When CsVCl6(010) surface in C2/m (slab thickness = 13.8 Å) is calculated with r²SCAN, the VBM depth below vacuum is 7.40 eV.

We ran r²SCAN on the (010) surface of CdHgSe2 in Cm (8.7 Å film) and found that its VBM depth below vacuum is 5.76 eV.

When a two-dimensional crystal of WMoVSe6 in Cm (number of layers: 1) is calculated with BEEF-vdW, the VBM depth below vacuum is 5.53 eV.

We ran MS2 on the (100) surface of InAl4P2As3 in Imm2 (6.0 Å film) and found that its VBM depth below vacuum is 5.21 eV.

We ran HSE06+D3 on a two-dimensional crystal of In2TeSe in Cm (number of layers: 1) (remark: doubtful) and found that its VBM depth below vacuum is 5.68 eV.

We ran AM05 on the (100) surface of Rb2KOCl in Cmcm (8.2 Å film) (remark: doubtful: the pseudopotential, basis or grid may have caused an error) and found that its VBM depth below vacuum is 1.18 eV.

When Ga5P3As2(100) surface in Imm2 (slab thickness = 5.9 Å) is calculated with GGA-PBEsol, the VBM depth below vacuum is 5.24 eV.

When a two-dimensional crystal of CuF3 is calculated with r²SCAN, the VBM depth below vacuum is 10.17 eV.